Relaxed structures from a DFT study of one impact of a neutral 15 eV Ar atom on bare Si0.5Ge0.5(100), with buckled dimers (p(2×2)); incident along the normal, aimed at a point 0.1 Å from the highest Si atom, on a line that passes 0.10 Å from Si 0.9 Å below the top and 1.97 Å from Ge 3.1 Å below the top

They can include metastable forms, forms that only their symmetry keeps from distorting, and reference structures, such as a clean host or a free molecule. Many lattices were held, and may come from another functional. Learned potentials proposed many of the starting structures, and made any amorphous part.

A slab after an impact (56 Ge, 32 H and 56 Si atoms), relaxed in r2SCAN with the first 64 atoms held:
144
Lattice="11.0667 11.0667 0 -11.0667 11.0667 0 0 0 23.5" pbc="T T F"
H -0.809 1.954 2.036
H 0.807 3.582 2.037
H -3.584 4.721 2.046
H 1.93 4.685 2.029
H -1.934 6.326 2.044
H 3.584 6.371 2
H -6.343 7.488 2.036
H -0.83 7.505 2.044
H 4.724 7.489 2.036
H -4.725 9.119 2.042
H 0.831 9.102 2.049
H 6.342 9.119 2.042
H -9.139 10.234 2.016
H -3.599 10.225 2.018
H 1.928 10.234 2.016
H 7.467 10.225 2.018
H -7.469 11.909 2.015
H -1.946 11.907 2.006
H 3.598 11.909 2.015
H 9.121 11.907 2.006
H -6.363 12.983 2.021
H -0.809 13.021 2.036
H 4.704 12.983 2.021
H 0.807 14.649 2.037
H -4.695 14.666 2.016
H 6.372 14.666 2.016
H -3.584 15.788 2.046
H 1.93 15.752 2.029
H -1.934 17.393 2.044
H 3.584 17.437 2
H -0.83 18.571 2.044
H 0.831 20.168 2.049
Si 0 2.767 2.959
Si -2.767 5.533 2.959
Ge 2.767 5.533 2.959
Si -5.533 8.3 2.959
Si 0 8.3 2.959
Si 5.533 8.3 2.959
Ge -8.3 11.067 2.959
Ge -2.767 11.067 2.959
Ge 2.767 11.067 2.959
Ge 8.3 11.067 2.959
Ge -5.533 13.833 2.959
Si 0 13.833 2.959
Ge 5.533 13.833 2.959
Si -2.767 16.6 2.959
Ge 2.767 16.6 2.959
Si 0 19.367 2.959
Si 1.383 1.383 4.343
Ge -1.383 4.15 4.343
Si 4.15 4.15 4.343
Si -4.15 6.917 4.343
Si 1.383 6.917 4.343
Si 6.917 6.917 4.343
Ge -6.917 9.683 4.343
Ge -1.383 9.683 4.343
Ge 4.15 9.683 4.343
Ge 9.683 9.683 4.343
Ge -4.15 12.45 4.343
Si 1.383 12.45 4.343
Ge 6.917 12.45 4.343
Ge -1.383 15.217 4.343
Si 4.15 15.217 4.343
Si 1.383 17.983 4.343
Si 2.745 13.867 5.628
Si 2.711 2.826 5.657
Ge -5.483 5.488 5.694
Si 0.024 5.528 5.677
Si -2.812 8.331 5.676
Ge 2.735 8.278 5.73
Si -5.52 11.06 5.702
Si 5.555 11.054 5.692
Ge -5.528 16.598 5.726
Si 0.032 16.566 5.733
Si -2.797 19.329 5.729
Ge 2.753 19.337 5.747
Ge -11.048 11.075 5.773
Ge -0.023 11.152 5.796
Ge -2.731 13.823 5.828
Ge 8.362 13.761 5.8
Ge 4.099 12.438 6.947
Ge -1.451 6.891 6.958
Si 1.35 9.664 7.045
Ge -7.014 12.412 6.955
Si 1.313 4.142 7.092
Ge -6.77 6.967 7.132
Ge 6.908 9.7 7.141
Si 6.935 15.144 7.067
Si -4.178 15.2 7.111
Si 1.47 15.208 7.07
Ge -1.496 17.83 7.136
Si 1.34 20.677 7.103
Ge 4.146 6.926 7.198
Ge -4.098 9.762 7.159
Si -1.322 1.345 7.259
Si -1.26 12.626 7.329
Si -2.808 5.506 8.327
Si -8.361 11.012 8.329
Si 2.723 11.046 8.289
Ge -0.091 8.313 8.41
Ge 5.547 13.741 8.427
Ge -5.65 13.819 8.361
Ge 2.928 16.564 8.44
Ge 2.628 5.552 8.544
Ge -0.049 19.289 8.499
Si 0.057 2.755 8.569
Si -5.429 8.335 8.58
Si 5.415 8.464 8.553
Ge -2.638 11.148 8.648
Si -3.127 16.628 8.643
Ge 8.376 10.99 8.682
Si 0.232 14.006 8.687
Si -6.927 9.764 9.733
Ge -1.371 4.297 9.806
Si -4.013 6.888 9.824
Si 4.073 9.919 9.776
Si -9.566 12.373 9.843
Si 1.546 12.4 9.787
Ge 1.288 17.668 9.801
Ge 3.913 4 9.892
Si 6.749 7.174 9.917
Ge 1.526 7.18 10.049
Si -1.418 9.576 10.016
Ge -4.094 12.654 9.988
Ge 4.117 15.075 9.992
Si -1.458 20.456 10.023
Ge 7.133 12.604 10.099
Si -6.27 11.895 10.544
Si -5.261 16.252 10.474
Si -4.835 4.85 10.59
Si -0.619 6.436 10.575
Si 0.682 10.4 10.582
Si 4.939 11.935 10.574
Si -1.688 16.596 10.636
Si 0.547 21.449 10.561
Ge 2.186 19.804 10.677
Ge 0.386 15.519 10.754
Ge -3.364 14.912 10.856
Ge -3.068 3.43 11.527
Ge -2.4 7.843 11.475
Ge 2.486 9.003 11.484
Ge -7.993 13.309 11.511
Ge 3.121 13.331 11.501
Ge -2.55 18.765 11.508
